DFT results

When the aqueous half-reaction [Cu(C6H4O2)(H2O)2] + e⁻ ⇌ [Cu(C6H5O2)(OH)]⁻ + H2O (ligand, in any protonation state: catecholate) is calculated with ωB97M-V/C-PCM//B3LYP-D4 with no outer waters and a literature proton hydration energy (remark: the same calculation in ωB97M-V/SMD missed its lab check; a ligand is largely a radical, so the oxidation state is only formal), the standard-state reduction potential referenced to SHE is 0.27 V.

We ran detailed balance with unit sticking on RPBE//rev-vdW-DF2 on HF adsorbed on Al/Co-terminated CoAl(110) (remark: the same calculation in rev-vdW-DF2 missed its lab check on binding energies) and found that its log10(k$_{des}$/s⁻¹) at 200 °C is 13.0, its log10(k$_{des}$/s⁻¹) at 300 °C is 13.0 and its log10(k$_{des}$/s⁻¹) at 400 °C is 13.1.

We ran rev-vdW-DF2//r²SCAN+rVV10 on pyridine adsorbed on β-Si3N4(0001) with 6.0 OH and 6.0 NH per nm² (adsorbed without dissociation, 0.67/nm²) (remark: not checked against measurements; the surface is metastable, as it has a lower form) and found that its binding energy to the surface (negative if bound) is -0.76 eV.

When the reaction Si2H6* → 2 SiH3* on Mo(110) precovered with 2.9 (CH3)3CN per nm² (1.75 nm² cell) is calculated with harmonic transition-state theory on rev-vdW-DF2 (remark: this method missed its lab check on clean surfaces' barriers; the path may rise further; any barrier to entering the layer is left out; only an estimate, as no saddle converged), the log10 γ (reaction probability per gas-phase collision with the surface, no blocking by the layer, 300 °C) is -4.2.

We ran rev-vdW-DF2 on *Al(C$_{2}$H$_{5}$)$_{3}$ + *CuCl → *Al(C$_{2}$H$_{5}$)$_{3}$Cl + *Cu on Al-terminated θ-phase CuAl$_{2}$(001) (remark: this method missed its lab check; further bonds break past the saddle) and found that its activation barrier with respect to the separately adsorbed reactants is 0.45 eV.

We ran PBEsol on rescaled r²SCAN geometries on a free-standing 1.95 nm thick (001) film of MoSi2 (space group I4/mmm) (15 atomic layers, both faces Si-terminated and cut 1.29 Å above the next Mo layer, 300 K, current along [010]) (remark: not checked against measurements) and found that its conductance per unit width in the ballistic limit is 5.41 G₀/nm, its G$_{ballistic}$/A is 0.215 ×10¹⁵ S/m², its (G$_{bal}$/A)/(G$_{bal}$/A)_bulk is 1.82 and its bulk-normalized conductivity (CRTA, same τ as bulk) is 1.58.

When an O atom (neighbours Ga at 1.84 Å (which has 4 O), Ga at 1.93 Å (5 O), In at 2.11 Å (5 O); 2.54 Å from the defect) at an O vacancy holding one H (charge +1; as H on metal; the missing O was bonded to 1 In, 1 Ga and 1 Zn; nearest metals Zn at 1.9 Å, In at 2.2 Å, Zn at 2.7 Å, Ga at 2.9 Å and In at 3.2 Å) in low-density a-InGaZnO$_{4}$ (ρ = 5.24 g/cm³) is calculated with r2SCAN (remark: not checked against measurements; a learned potential made the glass; without the cell's charged background, about 0.2 eV higher per unit of positive charge; with the core hole its sign may differ), the O 1s XPS binding energy shift (initial-state approximation) referenced to the mean of all O sites in the defect-free film is 0.64 eV and the initial-state O 1s core-level shift (CLS) from the same atom's binding energy in the pristine structure is 0.48 eV.

When the product complex of the gas-phase ligand exchange Ti(N(CH3)2)4 + AlH(CH3)2 → TiH(N(CH3)2)3 + Al(N(CH3)2)(CH3)2 (S = 0) is calculated with ωB97M-V//ωB97X-D3(BJ) (remark: not checked against measurements), the H − H(separated reactants) at 298 K is -147.6 kJ/mol.

We ran rev-vdW-DF2 with spin-orbit coupling on a 4-layer-thick WSe$_{2}$ sheet with an AbA-BcB-CaC-AbA stacking arrangement (site letters run upward, cations lowercase and anions uppercase, doped between two symmetric gate electrodes, Fermi statistics at 300 K, nuclei fixed) (remark: not checked against measurements) and found that its share of the doped holes in layer 1 from the bottom at p$_{2D}$ = 3×10¹³ cm⁻² is 0.23, its share of the doped holes in layer 2 from the bottom at p$_{2D}$ = 3×10¹³ cm⁻² is 0.16, its share of the doped holes in layer 3 from the bottom at p$_{2D}$ = 3×10¹³ cm⁻² is 0.18, its share of the doped holes in layer 4 from the bottom at p$_{2D}$ = 3×10¹³ cm⁻² is 0.42, its share of the doped holes in layer 1 from the bottom at p$_{2D}$ = 1×10¹³ cm⁻² is 0.08 and its share of the doped holes in layer 2 from the bottom at p$_{2D}$ = 1×10¹³ cm⁻² is 0.19.

We ran r²SCAN-D4//ωB97X-D3(BJ) on the gas-phase reaction HfI4 + Si(NH2)3 → HfI3 + SiI(NH2)3 (second reactant: a molecular model of a K centre, which is a threefold Si with an unpaired electron; surface modeled: silicon nitride) (remark: not checked against measurements; the pair has a much lower bound form, so the molecule may stay on the site instead; strong spin-orbit coupling is left out) and found that its ΔH$_{r}$(T = 298 K) is 14.1 kJ/mol.

When an O atom (bonded to 1 In and 3 Zn; 2.33 Å from the defect) at an O vacancy (charge +2; the missing O was bonded to 1 In and 3 Zn; nearest metals Zn at 2.0 Å, Zn at 2.2 Å, In at 2.4 Å, Zn at 2.7 Å and Zn at 3.3 Å) in amorphous In-Zn oxide (In:Zn = 1:2) is calculated with r2SCAN (remark: such values missed their lab check; a learned potential made the glass; includes a lasting rearrangement of the glass), the NQCC C_Q for ¹⁷O is 1.91 MHz and the EFG asymmetry parameter η is 0.25.

We ran ωB97M-V without VV10//ωB97X-D3(BJ) on gaseous TeOF4 (name: tetrafluorooxotellurium) and found that its μ is 0.97 D.